Computed values

| formula | space group | case | theory | density of states N(E) averaged over approximately E_F ± 0.4 eV [states/eV per atom] |
|---|---|---|---|---|
| HfZrTi2W8 | P3m1, #156 | ε_biax = +2.4% in the (0001) plane | LDA | 0.611 |